When Ti4CN3 (space group Pm-3m, #221) (at p = 2.5 GPa) is calculated with PET-MAD-S 1.6 (machine-learned potential), the lowest optical phonon at the zone centre (negative if imaginary) is 218.1 cm⁻¹.
When a 2D sheet of Y2C2IBr (uniaxial strain of +3% in the sheet plane, transverse to the shortest primitive vector) is calculated with DFT-PBE, the energy relative to the unstrained cell is 3.504 meV/atom and the uniaxial stress, positive in tension is 1.833 N/m.
When ZrIr4Zn (space group F-43m) (at 6 GPa) is calculated with MACE-MPA-0 (machine-learned potential), the volume is 16.0 Å³/atom.
When Ba2HfZrO6 (space group Fm-3m, #225) (uniaxial [110] strain of +1.5%) is calculated with PET-OMAD-S+D3(BJ) (machine-learned potential), the energy relative to the unstrained cell is 2.351 meV/atom and the uniaxial stress, positive in tension is 3.513 GPa.
We ran DFT-r2SCAN on Ge2Sb2Se2Te3 (space group Cm, #8) (uniaxial [100] strain of +0.5%) and found that its energy relative to the unstrained cell is 0.064 meV/atom and its uniaxial stress, positive in tension is 0.214 GPa.
We ran CHGNet 0.3.0 (machine-learned potential) on LaCo5 (space group Cccm, #66) (uniaxial [010] strain of -2.4%) and found that its energy relative to the unstrained cell is 2.562 meV/atom and its uniaxial stress, positive in tension is -2.343 GPa.
We ran SevenNet-0 (machine-learned potential) on PdPtTe2 (space group P-3m1) and found that its volume is 22.4 Å³/atom.
When Sb2GaP2As (space group Imm2, #44) is calculated with DFT-PBEsol, the formation energy is 0.03 eV/atom.
We ran DFT-PBEsol on YSc4GaN6 (space group P4mm) and found that its lattice constant a is 3.189 Å, its lattice constant c is 13.68 Å, its density is 5.043 g/cm³, its mean distance to the nearest neighbour is 2.156 Å, its shortest distance from Ga to its first shell of neighbours is 2.027 Å and its longest distance from Ga to its first shell of neighbours is 2.258 Å.
We ran WC on CoPt2Ni9 (space group P4/mmm, #123) and found that its calculated band gap is 0.00 eV.
When ordered Si0.5Ge0.5 (space group Imm2, #44) (-1% biaxial strain parallel to (001)) is calculated with Tersoff (force field), the volume is 22.4 Å³/atom.
When InLiO (space group C2/m, #12) is calculated with PBE+D3 (remark: doubtful: it includes the strain energy of another functional's geometry), the formation energy is -1.12 eV/atom.
We ran MACE-MPA-0 (machine-learned potential) on ZnB4Ge (space group Pmmm) and found that its volume is 9.9 Å³/atom.
When Lu2GaAlO6 (space group R3, #146) is calculated with DFT-r2SCAN, the bulk modulus is 164 GPa.
When Mg2AsBr (space group R3m, #160) is calculated with PET-MAD-S 1.6 (machine-learned potential), the shear modulus (Hill average) is 12.64 GPa, the Young's modulus (Hill average) is 33.19 GPa, the elastic constant C11 is 61.93 GPa, the elastic constant C12 is 34.09 GPa, the elastic constant C13 is 11.09 GPa and the elastic constant C33 is 43.25 GPa.
When Sr2NbHfO6 (space group P4/mmm, #123) (at p = 8 GPa) is calculated with DFT-PBEsol, the calculated band gap is 0.00 eV.
When HfTaSi (space group Amm2) (-3% uniaxial strain along [010]) is calculated with DFT-PBEsol, the calculated band gap is 0.00 eV.
When CaMgAsI (space group Pmm2, #25) (+1.5% biaxial strain parallel to (001)) is calculated with DFT-PBEsol, the longest distance from I to its first shell of neighbours is 3.133 Å and the strain normal to the (001) plane is -2.177 %.
We ran DFT-PBEsol on CdZrF6 (space group R-3m, #166) and found that its mean electron effective mass is 0.53 m_e.
When ZrTiSe4 (space group Cmmm) is calculated with mBJ, the calculated band gap is 0.00 eV.
When Ag3GaO3 (space group R32) is calculated with SevenNet-0 (machine-learned potential), the formation energy is -0.50 eV/atom.
When BaH2 (space group Fm-3m) is calculated with DFT-PBE, the static dielectric constant is 11.1.
When Mg2CdWTe6 (space group Pmmn) is calculated with DFT (LDA), the density of states within about 0.4 eV of the Fermi level is 0.513 states/eV per atom.
We ran DFT-HSE06 on Ge2CO6 (space group C222) and found that its calculated band gap is 5.50 eV.
When ordered Hf0.75Zr0.25O2 (space group Amm2, #38) is calculated with DFT-PBE, the volume is 11.3 Å³/atom.
We ran DFT-PBE on ordered Sn0.5Ge0.5O2 (space group I4_1/a, #88) and found that its formation energy is -1.49 eV/atom.
When LiV3Se6 (space group P-3m1) is calculated with PBE+D3(BJ), the volume is 17.7 Å³/atom.
When ordered Sn0.2Si0.3Ge0.5 (space group Imm2, #44) (-2% biaxial strain parallel to (001)) is calculated with PET-OMAD-S (machine-learned potential), the volume is 23.4 Å³/atom.
When Cs2CuAsBr6 (space group P4/mmm, #123) is calculated with DFT-PBEsol (remark: doubtful), the density of states within about 0.2 eV of the Fermi level is 0.168 states/eV per atom.
When InGaMgO4 (space group R3m, #160) (-1.5% biaxial strain parallel to (0001)) is calculated with DFT-PBEsol (remark: without LO-TO splitting), the highest zone-center phonon frequency is 647 cm-1.
When LaYSc2O6 (space group P-6m2, #187) (uniaxial [1-100] strain of +3%) is calculated with DFT-PBE, the lattice constant a is 3.750 Å, the lattice constant c is 24.56 Å, the density is 4.688 g/cm³, the mean distance to the nearest neighbour is 2.126 Å, the shortest distance from Y to its first shell of neighbours is 2.324 Å and the longest distance from Y to its first shell of neighbours is 2.379 Å.
When a 2D sheet of As2S3 (constrained to the As2Se3 lattice) is calculated with DFT-PBE, the mean distance to the nearest neighbour is 2.361 Å, the height between the outermost atoms is 4.999 Å and the mean distance from the S site to its first shell of neighbours is 2.483 Å.